Computed values

CCSD(T)//ωB97X-D3(BJ) gives the gas-phase dissociative ionization e⁻ + GeCl3(SMe) → GeCl3 + SMe⁺ (rearranged) + 2 e⁻ (remark: not checked against measurements) a thermochemical threshold energy at 0 K of 11.01 eV.
r2SCAN-D4//ωB97X-D3(BJ) gives the gas-phase dissociative ionization e⁻ + VH(NHMe)3 → VH(NHMe)2 + NHMe⁺ (rearranged) + 2 e⁻ (remark: not checked against measurements) a thermochemical threshold energy at 0 K of 9.39 eV.